{"formula": "product complex of the gas-phase reaction Hf(CH3)2Cp2 + Si(NH2)4 → Hf(CH3)2(NH2)Cp + Si(NH2)3(cyclo[CHCHCHCHCH])", "case": "singlet; second reactant: a molecular model of an amino group; surface modeled: silicon nitride", "xc": "PBE0-D3(BJ)//ωB97X-D3(BJ)", "remark": "not checked against measurements", "enthalpy at 298 K relative to the separated reactants [kJ/mol]": 91.0}
{"formula": "intermediate of the gas-phase reaction MoH2Cp2 + Si(CH3)(OSiH3)3 → MoH2(CH3)Cp + Si(OSiH3)3(cyclo[CHCHCHCHCH])", "case": "singlet, whose only reacting bonds are the old Mo-C and the new Mo-C; second reactant: a molecular model of a methyl; surface modeled: a low-k organosilicate", "xc": "PW6B95-D3(BJ)//ωB97X-D3(BJ)", "remark": "not checked against measurements", "enthalpy at 298 K relative to the separated reactants [kJ/mol]": 170.1}
{"formula": "reactant complex of the gas-phase silylation Hf(N(CH3)2)3Cp + SiH4 → Hf(N(CH3)2)2(SiH3)Cp + HN(CH3)2", "case": "calculated as a singlet", "xc": "PBE0-D3(BJ)//ωB97X-D3(BJ)", "remark": "not checked against measurements", "enthalpy at 298 K relative to the separated reactants [kJ/mol]": -5.7}
{"formula": "pre-reaction complex of the gas-phase ligand exchange HfHF₃ + AlH₃ → HfH₂F₂ + AlH₂F", "case": "calculated as a singlet", "xc": "ωB97M-V//ωB97X-D3(BJ)", "remark": "not checked against measurements", "enthalpy at 298 K relative to the separated reactants [kJ/mol]": -131.2}